First-principles data

a-In–Ga–Zn–O with cation ratio In:Ga:Zn = 10:1:1, O atom (bonded to 4 In; 2.63 Å from the defect) at interstitial H (charge +1; as a hydroxyl; nearest metals In at 2.8 Å, In at 2.9 Å, In at 2.9 Å, In at 3.0 Å and In at 3.0 Å) | r²SCAN (remark: such values missed their lab check; a learned potential made the glass; includes a lasting rearrangement of the glass) | quadrupole coupling C_Q of ¹⁷O: 1.29 MHz | field-gradient asymmetry η: 0.71